First-principles data

1. MgCu2Si2 (I4/mmm), (114) surface: PBEsol E_surf 1.22 J/m2